Calculated properties

crystal; system; method; remark; lower limit of log10 of the uptake rate on TiN(100) over that on SiO2 (150 °C); upper limit of log10 of the uptake rate on TiN(100) over that on SiO2 (150 °C)
clean TiN(100) vs. a-SiO2 with 4.1 OH/nm²; "initial uptake of tetrakis(dimethylamido)molybdenum after the inhibitor acetic acid (100 Pa; a full layer wherever it stays), precursor partial pressure 10 Pa"; transition-state theory on optB88-vdW//r2SCAN+rVV10 (no better than guessing on published processes); "r2SCAN+rVV10 missed its lab check on sticking probabilities; first steps on ideal surfaces, not a film's selectivity; one patch of a glass that a learned potential made; the limits are for a further step that takes 1 s or no time; the slab has a lower form; this approach missed its lab check on selectivity; uptake on SiO2 is rough; uptake on TiN(100) may be too low"; -36.4; -31.8